Simulation summary

Compound  Space group  System  Functional  Mean atomic volume [A^3/atom]
FeSSe  P2/m, no. 10  1/1 superlattice  DFT-PBEsol  14.6